At the PBEsol level, tetragonal In8Bi3P5 (I-4m2, tetragonal) shows a shear modulus (Hill average) of 20.28 GPa, a Young's modulus (Hill average) of 53.68 GPa, a highest zone-centre vibration of the computed cell of 286.5 cm⁻¹, an energy of mixing from InP and InBi in the F-43m structure of 81.65 meV/atom, a Poisson's ratio (Hill average) of 0.324 and a longitudinal speed of sound in a polycrystal of 3.615 km/s.
According to MACE-MPA-0 (machine-learned potential), tetragonal TiMnRu2 (P4/mmm, tetragonal) has a shear modulus (Hill average) of 115.5 GPa, a Young's modulus (Hill average) of 297.8 GPa, an elastic constant C11 of 392.7 GPa, an elastic constant C12 of 170.3 GPa, an elastic constant C13 of 157.2 GPa and an elastic constant C33 of 368.5 GPa.
At the HISS level, Zr3Te2Se (R32) shows a shear modulus (Hill average) of 71.41 GPa, a Young's modulus (Hill average) of 177.8 GPa, a highest zone-centre vibration of the computed cell of 244.9 cm⁻¹, an energy of mixing from ZrTe and ZrSe in the P-6m2 structure of 47.15 meV/atom, a Poisson's ratio (Hill average) of 0.245 and a longitudinal speed of sound in a polycrystal of 5.301 km/s.
According to GFN1-xTB (tight binding), GaAl4BP6 (Cm) has a shear modulus (Hill average) of 39.95 GPa, a Young's modulus (Hill average) of 102.5 GPa, a Poisson's ratio (Hill average) of 0.283, a Vickers hardness (empirical estimate) of 6.033 GPa, a longitudinal speed of sound in a polycrystal of 7.128 km/s and a transverse speed of sound in a polycrystal of 3.922 km/s.